| Compound | Space group | System | Functional | Remark | Result |
|---|---|---|---|---|---|
| a-Si₃N₄ with 4.3 NH₂/nm² and 4.3 NH/nm² | - | full inhibitor layer of HCOOH (bound by HCOOH + NH2* → CHO2* + NH3), 1.16 nm² cell, 4.3 molecules per nm² | ωB97M-V//r²SCAN+rVV10 | r2SCAN+rVV10 missed its lab check on layers' densities and losses; one patch of a glass that a learned potential made; the slab has a lower form | mean reaction energy per molecule -0.50 eV; reaction energy of putting back the most weakly held molecule -0.41 eV |
| cubic ZrHg₃ | Pm3̄m | r2SCAN structure | r²SCAN | the lattice has imaginary phonons at 295 K in one or more functionals | ballistic conductance per area (across the (001) plane) 0.616 ×10¹⁵ S/m²; ballistic conductance per area (across the (110) plane) 0.654 ×10¹⁵ S/m²; ballistic conductance per area (across the (111) plane) 0.663 ×10¹⁵ S/m² |